Computed values

Crystal & Case & Functional & Remark & E$_{rem}$, lowest value among the sites found, any ligands sourced from the surface [eV] \\
\hline
initially clean Si(100)-p(2×2) with buckled dimers after adsorption of 13.5 I atoms per nm² & removal of one surface atom as SiI3(g), 1.18 nm² cell & r2SCAN+rVV10 & not checked against measurements; a rebuilt layer, which a real surface needn't reach; an upper bound & 1.21 \\
initially bare TiO$_2$-terminated tetragonal SrTiO$_3$(001) surface with 2 F in place of each of 7.4 O per nm² & removal of one surface atom as SrF2(g), 1.21 nm² cell & r2SCAN+rVV10 & not checked against measurements; a rebuilt layer, which a real surface needn't reach; an upper bound; the slab may be too thin & 4.58 \\